Relaxed structures from a DFT study of Mn on Al's site at the As core of the 90° Shockley partial in AlAs (F-43m)

They can include metastable forms and reference structures, such as a clean host or a free molecule. Learned potentials proposed many of the starting structures, and made any amorphous part.

The defect in the dipole's cell (Al287As288Mn, charge -1, net moment 5 μB), relaxed in r2SCAN:
576
Lattice="19.6482 -19.728 0.0167 22.0094 19.728 -0.0284 0 0 16.0645" pbc="T T T"
Al 22.726 -16.024 0.012
Al 17.996 -12.741 0.009
As 10.989 -10.258 0.022
As 17.976 -10.274 0.007
Al 20.299 -9.453 0.005
As 20.344 -6.989 0.005
As 27.237 -6.997 0.002
Al 22.664 -6.16 0.002
Al 29.548 -6.203 0.023
Al 8.612 -6.119 0.017
As 36.285 -3.819 0.004
As 8.519 -3.664 0.018
As 22.801 -3.696 -0.001
As 29.629 -3.737 0.018
Al 3.813 -2.86 0.01
Al 18.216 -2.87 0
Al 1.097 0.416 0.014
Al 7.93 0.404 0.037
As 35.44 2.808 -0.009
As 21.198 2.874 -0.006
Al 23.528 3.713 -0.009
Al 16.688 3.753 -0.002
As 16.755 6.195 0.007
As 23.638 6.173 -0.002
As 30.639 6.151 0.047
Al 19.052 6.998 0.001
Al 25.968 6.991 0.003
Al 32.984 6.978 0
As 12.154 9.418 -0.01
As 19.069 9.448 0.008
As 26.001 9.456 0
Al 14.457 10.213 0.028
Al 21.368 10.281 -0.003
Al 28.327 10.29 0.012
As 21.325 12.74 -0.006
As 28.299 12.754 -0.005
Al 16.723 13.47 0.004
Al 23.63 13.569 -0.01
As 23.513 16.028 -0.022
Al 18.882 16.828 -0.018
As 3.435 -0.414 0.071
Al 30.631 3.668 0.069
As 14.431 12.656 0.073
Al 31.952 -2.992 0.255
Al 13.977 0.613 0.25
As 32.525 -0.613 0.82
Al 11.652 0.605 1.36
As 34.814 -0.643 1.792
As 12.262 -3.574 1.858
As 28.866 -0.467 1.936
Al 24.382 0.427 1.929
As 10.967 2.931 1.92
As 16.963 -16.848 2.008
Al 19.277 -16.018 2.015
As 19.169 -13.56 2.014
As 26.063 -13.525 1.99
Al 14.47 -12.767 2.017
Al 21.481 -12.738 2.013
As 14.474 -10.281 2.013
As 21.451 -10.278 2.01
As 28.336 -10.278 1.997
Al 16.811 -9.45 2.016
Al 30.652 -9.525 2.01
Al 9.829 -9.393 2.034
Al 23.759 -9.448 2.01
As 30.646 -7.093 2.016
As 16.858 -6.98 2.02
As 23.793 -6.991 2.008
As 9.843 -6.9 2.023
Al 19.197 -6.162 2.014
Al 26.104 -6.181 2.005
Al 12.195 -6.058 1.952
As 5.031 -3.664 2.027
As 19.336 -3.698 2.018
As 26.206 -3.719 1.999
Al 35.164 -3.07 2.035
Al 21.677 -2.861 2.002
Al 28.516 -2.925 2.011
Al 14.706 -2.816 1.985
As 22.029 -0.411 1.985
Al 17.549 0.406 2.031
Al 39.316 0.427 1.97
As 4.223 2.871 1.998
As 17.769 2.867 2.006
As 24.696 2.879 1.991
Al 34.18 3.569 2.009
Al 20.072 3.702 2.007
Al 27.064 3.682 1.995
Al 6.486 3.755 1.963
Al 13.234 3.792 1.97
As 34.144 6.076 1.998
As 13.295 6.228 2.005
As 20.18 6.16 2.009
As 27.141 6.155 2.008
Al 8.712 7.01 1.957
Al 15.604 6.983 2.015
Al 22.488 6.999 2.007
As 15.612 9.425 2.033
As 22.523 9.461 2.008
As 29.512 9.466 2.025
Al 17.909 10.244 2.018
Al 24.84 10.292 2.007
As 17.871 12.694 2.022
As 24.811 12.757 2.001
Al 20.157 13.545 2.004
Al 27.131 13.6 2.005
As 20.04 16.003 1.991
Al 22.324 16.85 1.985
As 21.989 19.304 1.987
Al 32.943 -6.324 2.13
Al 7.358 -2.788 2.059
As 15.274 -0.422 2.063
Al 4.642 0.425 2.054
As 31.748 2.787 2.136
Al 29.482 6.982 2.054
As 7.023 -0.34 2.178
As 32.906 -3.899 2.278
Al 31.106 0.395 2.498
As 11.796 -0.388 3.676
Al 11.204 -2.758 3.928
As 38.128 -0.429 3.931
Al 27.713 0.416 3.889
Al 35.75 0.403 3.895
Al 9.863 3.783 3.949
As 20.436 -16.851 4.022
Al 22.738 -16.024 4.026
As 15.672 -13.569 4.021
As 22.627 -13.567 4.021
Al 17.999 -12.743 4.021
Al 24.926 -12.742 4.014
As 10.991 -10.274 4.033
As 17.979 -10.279 4.019
As 24.885 -10.29 4.016
Al 20.301 -9.457 4.018
Al 27.189 -9.494 4.008
Al 13.316 -9.402 4.013
As 27.189 -7.054 4.015
As 20.346 -6.995 4.017
As 13.339 -6.91 3.993
Al 29.506 -6.336 4.023
Al 22.663 -6.162 4.014
Al 15.7 -6.124 4.025
Al 8.686 -6.002 4.035
As 29.496 -3.916 4.008
As 15.806 -3.657 4.035
As 22.793 -3.703 4.009
As 8.716 -3.486 4.038
Al 3.793 -2.868 4.025
Al 18.19 -2.854 4.022
Al 25.113 -2.877 4.003
As 3.443 -0.417 4.017
As 25.408 -0.421 3.973
Al 1.122 0.423 3.999
Al 14.093 0.39 4.037
Al 20.923 0.419 4.024
As 28.213 2.843 4.029
As 35.445 2.85 4.003
As 14.324 2.862 3.964
As 21.211 2.873 4.011
As 7.562 3.014 3.997
Al 16.622 3.683 4.006
Al 23.54 3.71 4.001
Al 37.784 3.694 3.985
As 16.722 6.142 4.02
As 9.856 6.229 3.959
As 23.649 6.175 4.01
Al 12.154 7.012 4.008
Al 19.025 6.966 4.016
Al 25.979 7.004 4.012
Al 32.99 6.959 4.013
As 12.149 9.449 4.018
As 19.056 9.422 4.021
As 26.023 9.478 4.012
Al 21.355 10.267 4.015
Al 28.352 10.332 4.023
As 21.317 12.727 4.011
As 28.36 12.818 4.009
Al 16.727 13.484 4.041
Al 23.621 13.56 4.006
As 23.499 16.018 3.995
Al 18.886 16.846 3.993
As 36.296 -3.791 4.065
As 18.582 -0.412 4.079
Al 30.626 3.63 4.138
As 30.645 6.116 4.079
Al 14.467 10.197 4.052
As 14.454 12.628 4.1
Al 31.711 -3.044 4.266
Al 8.047 0.615 4.27
As 31.181 -0.628 4.823
Al 10.367 0.604 5.381
As 28.867 -0.618 5.785
As 34.81 -0.486 5.935
Al 39.305 0.418 5.942
As 10.978 2.937 5.936
As 16.952 -16.854 6.025
Al 19.272 -16.027 6.03
As 19.161 -13.566 6.032
As 26.061 -13.524 6.037
Al 14.509 -12.725 6.03
Al 21.476 -12.746 6.03
As 14.49 -10.253 6.018
As 21.443 -10.285 6.029
As 28.338 -10.277 6.018
Al 23.75 -9.459 6.022
Al 30.649 -9.504 6.044
Al 9.83 -9.401 6.041
Al 16.825 -9.441 6.026
As 16.87 -6.979 6.021
As 23.776 -7.005 6.025
As 9.842 -6.907 6.038
Al 19.206 -6.162 6.024
Al 26.087 -6.214 6.025
Al 12.191 -6.06 6.022
As 26.161 -3.762 6.022
As 5.009 -3.694 6.024
As 19.344 -3.704 6.019
As 12.251 -3.572 6.022
Al 28.471 -3.039 6.008
Al 35.128 -2.951 6.044
Al 21.683 -2.867 6.019
Al 7.323 -2.804 6.029
As 22.04 -0.419 6.024
Al 24.357 0.44 5.999
As 4.213 2.878 6.024
As 17.744 2.862 6.019
As 24.68 2.889 6.017
Al 13.266 3.724 5.981
Al 20.06 3.689 6.014
Al 27.034 3.707 6.014
Al 34.274 3.691 6.048
Al 6.486 3.755 6.03
As 13.29 6.176 6.002
As 20.173 6.151 6.022
As 27.132 6.172 6.026
As 34.193 6.159 6.024
Al 8.715 7.006 5.98
Al 15.594 6.964 6.032
Al 22.484 6.988 6.017
As 22.519 9.45 6.02
As 29.509 9.471 6.034
Al 17.91 10.229 6.031
Al 24.835 10.28 6.018
As 17.882 12.677 6.036
As 24.802 12.742 6.012
Al 20.161 13.549 6.019
Al 27.119 13.58 6.009
As 20.044 16.012 6.004
Al 22.33 16.857 6.002
As 22.009 19.316 5.978
As 30.643 -7.066 6.054
Al 32.946 -6.302 6.113
Al 14.666 -2.795 6.062
As 6.75 -0.406 6.102
Al 4.476 0.416 6.062
Al 17.38 0.415 6.072
Al 29.475 6.99 6.062
As 15.611 9.409 6.057
As 32.909 -3.863 6.2
As 14.994 -0.349 6.185
As 31.941 2.834 6.169
Al 32.596 0.452 6.5
As 10.222 -0.403 7.68
Al 10.84 -2.782 7.936
Al 27.934 0.423 7.913
Al 35.957 0.391 7.901
As 20.428 -16.853 8.042
Al 22.728 -16.023 8.045
As 15.675 -13.559 8.043
As 22.63 -13.561 8.039
Al 18.001 -12.736 8.043
Al 24.92 -12.7 8.031
As 17.977 -10.271 8.039
As 24.897 -10.25 8.032
Al 20.3 -9.451 8.038
Al 27.209 -9.455 8.026
Al 13.324 -9.428 8.032
As 13.368 -6.953 8.008
As 20.342 -6.988 8.038
As 27.232 -7.001 8.035
Al 22.663 -6.161 8.035
Al 8.612 -6.119 8.048
Al 15.719 -6.149 8.032
As 36.279 -3.803 8.031
As 8.519 -3.663 8.049
As 15.855 -3.692 8.027
As 22.796 -3.697 8.032
Al 3.816 -2.859 8.043
Al 18.215 -2.872 8.032
Al 25.12 -2.863 8.025
As 18.585 -0.429 8.025
As 25.553 -0.416 7.951
As 38.265 -0.437 7.977
Al 1.105 0.419 8.046
Al 20.903 0.421 8.012
As 35.466 2.828 8.045
As 7.626 2.88 8.011
As 21.196 2.873 8.025
As 28.241 2.865 8.001
As 14.403 3.012 8.016
Al 23.525 3.714 8.022
Al 37.791 3.703 8.02
Al 9.882 3.766 7.951
Al 16.688 3.752 8.031
As 9.853 6.21 7.983
As 16.755 6.193 8.041
As 23.635 6.173 8.029
Al 12.16 6.98 8.011
Al 19.052 6.995 8.033
Al 25.964 6.993 8.034
Al 32.988 6.97 8.038
As 12.155 9.42 8.023
As 19.071 9.444 8.04
As 26 9.458 8.031
Al 21.369 10.28 8.03
Al 28.325 10.293 8.039
As 21.328 12.739 8.027
As 28.298 12.756 8.024
Al 16.721 13.478 8.034
Al 23.633 13.569 8.022
As 23.517 16.027 8.01
Al 18.884 16.827 8.014
As 10.989 -10.265 8.054
Al 29.543 -6.213 8.057
As 29.609 -3.747 8.053
As 3.441 -0.413 8.104
Al 7.931 0.405 8.07
Al 30.638 3.635 8.131
As 30.648 6.122 8.067
Al 14.458 10.214 8.063
As 14.431 12.659 8.111
Al 31.929 -3.017 8.27
Al 13.978 0.612 8.283
As 32.478 -0.608 8.784
Al 11.652 0.605 9.392
As 34.78 -0.619 9.799
As 12.262 -3.573 9.89
As 16.968 -16.845 10.049
As 19.17 -13.558 10.048
As 26.063 -13.524 10.023
Al 21.482 -12.737 10.046
As 14.474 -10.28 10.046
As 21.451 -10.277 10.043
As 28.337 -10.277 10.03
Al 30.653 -9.524 10.043
Al 16.811 -9.45 10.049
Al 23.758 -9.448 10.043
As 23.792 -6.991 10.041
Al 19.196 -6.162 10.047
Al 26.102 -6.183 10.04
Al 12.195 -6.057 9.984
As 26.202 -3.721 10.033
Al 21.676 -2.861 10.037
Al 14.706 -2.816 10.018
As 28.846 -0.47 9.963
As 22.024 -0.411 10.018
Al 24.373 0.429 9.966
Al 39.324 0.43 10.001
As 4.223 2.872 10.032
As 10.967 2.931 9.952
As 17.769 2.866 10.039
As 24.692 2.88 10.02
Al 20.072 3.701 10.04
Al 27.059 3.686 10.031
Al 6.487 3.756 9.995
Al 13.234 3.793 10.003
As 34.144 6.078 10.038
As 13.295 6.228 10.038
As 20.181 6.159 10.042
As 27.139 6.158 10.035
Al 8.713 7.011 9.989
Al 15.603 6.984 10.048
Al 22.489 6.998 10.04
As 22.524 9.46 10.04
As 29.511 9.47 10.045
Al 17.91 10.243 10.047
Al 24.84 10.292 10.039
As 17.872 12.694 10.047
As 24.812 12.757 10.034
Al 20.158 13.544 10.035
Al 27.132 13.6 10.036
As 20.042 16.002 10.021
Al 22.326 16.849 10.016
As 21.994 19.304 10.014
Al 19.281 -16.017 10.052
Al 14.471 -12.765 10.054
Al 9.829 -9.392 10.065
As 30.645 -7.091 10.05
As 16.858 -6.979 10.053
As 9.843 -6.899 10.054
As 5.032 -3.664 10.059
As 19.335 -3.699 10.051
Al 35.149 -3.052 10.057
Al 28.511 -2.927 10.056
Al 7.359 -2.787 10.092
As 15.274 -0.422 10.096
Al 4.644 0.426 10.088
Al 17.55 0.405 10.065
Al 34.182 3.572 10.062
Al 29.48 6.987 10.069
As 15.612 9.427 10.067
Al 32.936 -6.305 10.161
As 7.024 -0.339 10.211
As 31.749 2.785 10.186
As 32.89 -3.873 10.307
Al 31.077 0.397 10.531
As 11.796 -0.387 11.708
As 38.127 -0.43 11.944
Al 27.714 0.419 11.929
Al 24.926 -12.742 12.047
As 24.885 -10.29 12.048
Al 27.189 -9.493 12.041
Al 13.317 -9.397 12.046
As 27.19 -7.053 12.048
As 20.347 -6.995 12.05
As 13.34 -6.907 12.025
Al 22.663 -6.162 12.047
As 29.507 -3.915 12.042
As 22.795 -3.702 12.043
Al 25.115 -2.874 12.039
Al 11.204 -2.758 11.96
As 3.442 -0.418 12.049
As 25.407 -0.418 12.005
Al 1.12 0.422 12.032
Al 35.738 0.39 11.963
As 14.324 2.862 11.996
As 21.211 2.873 12.044
As 7.562 3.014 12.029
Al 16.623 3.683 12.038
Al 23.54 3.71 12.034
Al 37.77 3.689 12.024
Al 9.864 3.784 11.982
As 9.856 6.229 11.992
As 23.651 6.175 12.042
Al 12.154 7.014 12.041
Al 19.026 6.967 12.048
Al 25.981 7.005 12.044
As 26.024 9.479 12.043
Al 21.356 10.267 12.048
As 21.317 12.727 12.043
As 28.361 12.818 12.039
Al 23.621 13.56 12.038
As 23.498 16.017 12.027
Al 18.881 16.846 12.018
As 20.437 -16.852 12.057
Al 22.738 -16.024 12.06
As 15.671 -13.572 12.056
As 22.627 -13.567 12.054
Al 17.997 -12.745 12.054
As 10.992 -10.265 12.065
As 17.979 -10.28 12.052
Al 20.301 -9.457 12.051
Al 29.505 -6.331 12.058
Al 15.7 -6.122 12.059
Al 8.686 -6.001 12.066
As 36.294 -3.797 12.075
As 15.806 -3.655 12.068
As 8.716 -3.485 12.071
Al 3.792 -2.869 12.058
Al 18.19 -2.854 12.056
As 18.583 -0.412 12.113
Al 14.093 0.39 12.07
Al 20.925 0.419 12.06
As 35.433 2.842 12.053
As 28.209 2.851 12.054
As 16.723 6.142 12.053
As 30.633 6.153 12.092
Al 32.986 6.97 12.051
As 12.149 9.45 12.051
As 19.056 9.423 12.051
Al 14.463 10.207 12.082
Al 28.354 10.331 12.051
As 14.447 12.641 12.13
Al 16.725 13.484 12.062
Al 30.613 3.678 12.174
Al 31.708 -2.994 12.305
Al 8.046 0.615 12.303
As 31.239 -0.583 12.839
Al 10.367 0.604 13.414
As 28.902 -0.614 13.794
Al 28.484 -3.025 14.036
As 34.811 -0.549 13.959
Al 24.366 0.438 14.036
Al 39.291 0.41 13.973
As 10.978 2.937 13.968
As 24.68 2.889 14.049
Al 13.266 3.724 14.013
Al 20.062 3.69 14.047
Al 27.035 3.707 14.046
As 13.29 6.176 14.034
Al 8.715 7.006 14.012
Al 22.486 6.988 14.05
As 24.801 12.741 14.045
Al 20.157 13.55 14.049
Al 27.12 13.577 14.042
As 20.038 16.012 14.033
Al 22.324 16.857 14.033
As 22.002 19.315 14.007
As 16.946 -16.86 14.058
Al 19.265 -16.03 14.063
As 19.16 -13.568 14.065
As 26.061 -13.524 14.07
Al 14.504 -12.722 14.062
Al 21.474 -12.747 14.063
As 21.443 -10.286 14.061
As 28.339 -10.276 14.05
As 14.492 -10.249 14.05
Al 23.75 -9.458 14.054
Al 30.648 -9.502 14.077
Al 9.83 -9.396 14.074
Al 16.826 -9.44 14.059
As 30.644 -7.065 14.087
As 16.872 -6.977 14.053
As 23.779 -7.004 14.057
As 9.843 -6.903 14.071
Al 32.941 -6.281 14.147
Al 19.207 -6.161 14.057
Al 26.09 -6.21 14.058
Al 12.192 -6.057 14.054
As 26.172 -3.759 14.055
As 5.008 -3.696 14.057
As 19.346 -3.703 14.052
As 12.252 -3.57 14.055
Al 35.15 -2.964 14.07
Al 21.685 -2.866 14.053
Al 7.322 -2.804 14.062
Al 14.667 -2.794 14.095
As 6.748 -0.406 14.135
As 22.046 -0.419 14.059
Al 4.474 0.415 14.095
Al 17.381 0.415 14.105
As 4.214 2.877 14.057
As 17.746 2.863 14.051
Al 34.205 3.691 14.075
Al 6.487 3.755 14.063
As 20.174 6.153 14.054
As 27.133 6.174 14.058
As 34.193 6.167 14.055
Al 15.593 6.966 14.062
Al 29.475 7.001 14.094
As 15.61 9.412 14.085
As 22.52 9.45 14.053
As 29.508 9.48 14.067
Al 17.909 10.231 14.061
Al 24.837 10.279 14.051
As 17.879 12.678 14.062
As 32.913 -3.847 14.233
As 14.995 -0.348 14.218
As 31.866 2.907 14.163
Mn 32.627 0.542 14.606
As 10.222 -0.403 15.713
Al 27.971 0.419 15.925
Al 35.931 0.358 15.906
As 13.369 -6.951 16.041
Al 10.839 -2.782 15.968
As 25.575 -0.414 15.985
As 38.259 -0.439 16.014
Al 20.906 0.421 16.045
As 7.626 2.879 16.043
As 28.241 2.867 16.033
As 14.403 3.012 16.048
Al 37.765 3.691 16.045
Al 9.882 3.766 15.983
As 9.852 6.209 16.015
Al 12.159 6.98 16.043
As 20.427 -16.854 16.073
As 15.67 -13.567 16.072
As 22.63 -13.561 16.071
Al 24.92 -12.7 16.063
As 24.899 -10.249 16.064
Al 27.211 -9.452 16.058
Al 13.325 -9.425 16.063
Al 15.72 -6.147 16.064
As 15.855 -3.691 16.06
Al 25.126 -2.859 16.053
As 18.587 -0.428 16.058
